Simulation summary

rev-vdW-DF2//r2SCAN+rVV10 gives the etch step (*Si)SiCl3 + *Ge-Cl → *Si-*Ge + SiCl4(g), where the two that stay were already bonded before the step (SiCl4 leaving, with a neighbour's Cl; once the site has reacted with 2 HCl) on Cl-terminated Si₀.₅Ge₀.₅(100)-(2×1) with one Cl per dimer atom (site: Si, initial bonds (Å): Cl 2.04, Cl 2.04, Cl 2.04, Si 2.38, bond broken: 2.38 Å, cell area: 1.22 nm²) (remark: r2SCAN+rVV10 missed its lab check on barriers; includes the strain of a crowded layer; may include the relief of strain in an etched pit; one random arrangement of the alloy) a ΔE‡_rev (adsorbed products → TS) of 0.72 eV.

HSE06 on r2SCAN geometries predicts that a Zn atom (bonded to 4 O; 2.86 Å from the defect) at an O vacancy holding one H (charge +1; as H on metal; the missing O was bonded to 2 In and 2 Zn; nearest metals Zn at 1.8 Å, In at 2.2 Å, In at 2.2 Å, Zn at 2.9 Å and Zn at 3.5 Å) in amorphous InGaZnO_x (In/Ga/Zn molar ratio 5/1/3) (remark: such values missed their lab check; a learned potential made the glass) has a zinc-67 quadrupolar coupling C_Q of 21.3 MHz.

r2SCAN+rVV10 gives tetragonal P42/nmc ZrO₂ with Sc and Mo substituting 6.25% and 3.12% of the cations, respectively (zero stress, one Zr₂₉Sc₂MoO₆₄ special quasirandom structure (SQS)) (remark: this method missed its lab check) a ΔE vs. Pca2_1 of 14.6 meV per formula unit.

PBE0-D3(BJ) on r2SCAN+rVV10 geometries predicts that the reaction Si-H + HBr → Si-Br + H2 of one molecule with one Si-H bond in hydrogenated amorphous silicon carbonitride (a-SiCN:H, 21 at.% H, Si₄₆N₃₂C₂₆H₂₈ cell) (for a single 1.5 Å bond judged typical, the attacked silicon binding hydrogen at 1.50 Å and three carbon atoms at 1.78, 1.82 and 1.97 Å, the leaving hydrogen binding 1 Si) (remark: not checked against measurements; the glass is a bond-switching model; this glass's gap and easiest reactions may be those of defects) has a ΔE(free molecule + empty glass → pre-reaction complex) of -0.63 eV.

r2SCAN on r2SCAN+rVV10 geometries predicts that an F atom (bonded to Ga of the surface) of the adsorbed product of the step WF6 → WF5* + F* on bare GaAs(110) (coverage 0.74 per nm²) (remark: the product may have lower forms) has a F Bader charge (ground state) of -0.73 e.

HSE06 hybrid DFT predicts that P on N's site next to interstitial Ga in wurtzite GaN (P63mc) (net spin 0 μB at charge +3 and 1 μB at charge +2, in a metastable form at charge +2) (remark: one charge is never the lowest (negative U); from an extrapolated curve; such barriers missed their lab check, and real ones can be far lower) has a ΔE_b for electron capture, q = +3 (classical, from potential energy curves along the configuration coordinate) of 0.09 eV.

rev-vdW-DF2 predicts that the reaction Rh(hfac)(CO)2* + O* → Rh(CF3C(O)CC(CF3)O)(CO)2* + OH* on Rh(100) (hfac: hexafluoroacetylacetonate) (remark: this method puts whole depositions too far uphill) has a reaction energy with each species adsorbed separately of 0.28 eV.

r2SCAN ΔSCF gives an O atom (neighbours Ga at 1.90 Å (which has 3 O), In at 2.10 Å (6 O), In at 2.17 Å (6 O); 2.13 Å from the defect) at an O vacancy (charge 0; the missing O was bonded to 1 In and 2 Ga; nearest metals Ga at 1.5 Å, Ga at 1.7 Å, In at 2.3 Å, In at 3.5 Å and In at 3.6 Å) in amorphous ternary oxide containing indium and gallium in a mole ratio of 1 to 1 (remark: not checked against measurements; a learned potential made the glass) an O 1s BE shift vs. mean O BE of the defect-free film of -0.75 eV.

DD-PBE0 on HSE06 geometries gives an interstitial ruthenium atom (Ruᵢ) in 4H-SiC (4H polytype, charge +1, spin 1/2, about Cs symmetry, nucleus: C with 4 Si at 1.86 to 1.98 Å and 1 Ru at 2.35 Å, 2.35 Å from the atom with the most spin) (remark: rough, as it's sensitive to the k-mesh) an isotropic ¹³C hyperfine coupling constant of 25.4 MHz and a ¹³C anisotropic hyperfine parameter b (A∥ = a + 2b) of 5.46 MHz.

ωB97M-V//r2SCAN+rVV10 predicts that CHF3 adsorbed on fluorinated bixbyite Y2O3(111), with 3.1 bridging F per nm² (coverage 0.52 per nm², intact) (remark: not checked against measurements) has an E_ads (negative for stable adsorption) of -0.65 eV.

HSE06 hybrid DFT gives Re on Mg's site in MgO (Fm-3m) (in its lowest form at each charge) (remark: not checked against measurements) an E(+/0) - E_VBM of 4.62 eV, a pressure coefficient of the (+1/0) charge transition level with respect to the valence band edge of -1 meV/GPa and a pressure derivative of the (+1/0) level depth below the conduction-band minimum of 66 meV/GPa.

rev-vdW-DF2 gives Al/Ru-terminated RuAl(110) with one Al atom 2.1 Å below the surface replaced by H (H against the vacancy wall, formation of the vacancy counted) (remark: metastable, as a structure with a displaced host atom lies over 1 eV lower) a height h of H above the top atoms of the bare surface of -1.75 Å, a distance of H from the ideal lattice position of 1.11 Å, a d_min(H–Ru) of 1.70 Å, a d_min(H–Al) of 2.12 Å, a partial charge on H from Bader analysis of -0.15 e and a maximum displacement of the host atoms of 0.58 Å.

r2SCAN on r2SCAN+rVV10 geometries gives a surface Co atom (bonded to 9 Co, and to N of the adsorbate; 0.2 Å above the adsorbate-free surface's top heavy atom) beside intact adsorbed HNMe2 on uncovered (0001) face of cobalt (areal coverage of 1.19 per square nanometer) a Co Bader charge (ground state) of 0.15 e, a net Bader charge of the core-ionized cobalt atom, core-hole charge included of 0.04 e, a site-resolved Co spin moment in the electronic ground state of 1.83 μ_B and a spin magnetic moment localised on the cobalt site with the core-level vacancy present of 0.56 μ_B.

rev-vdW-DF2 predicts that Nb_4 cluster on 1L-MoTe₂ (adsorption only, no surface reaction) (remark: the same calculation in r2SCAN+rVV10 missed its lab check) has an energy change on going from the flat-lying to the heaped or upright form of -0.51 eV.

r2SCAN ΔSCF on r2SCAN+rVV10 geometries predicts that an O atom (in C10H14IrO4; bonded to C and Ir; O-C 1.28 Å, O-Ir 2.04 Å) of the adsorbed product of the step O-H* + Ir(acac)3 → O-Ir(acac)2* + Hacac on hydroxylated (0001) surface of α-Al₂O₃ with a bridging OH density of 15.3 nm⁻² (areal coverage of 0.73 per square nanometer) (remark: not checked against measurements; the product may have lower forms) has a core-level O 1s binding-energy shift (relative to O bonded to C and Ir in gaseous Ir(acac)3) of -1.62 eV, an initial-state part of the O 1s shift (relative to O bonded to C and Ir in gaseous Ir(acac)3) of -0.97 eV and a final-state (screening) part of the O 1s shift (relative to O bonded to C and Ir in gaseous Ir(acac)3) of -0.65 eV.

B3LYP-D4/C-PCM with no outer waters predicts that [Pt(C₂H₃N₃)(OH)₄(H₂O)](aq) (octahedral, singlet, ligand bound by 1 ring N, protonated at ring N; ligand, in any protonation state: 1,2,4-triazole) has an internuclear distance between the most positively charged H and the O bonded to it of 0.975 Å, a ZPVE of 373.0 kJ/mol and a number of atoms directly bonded to the platinum atom of 6.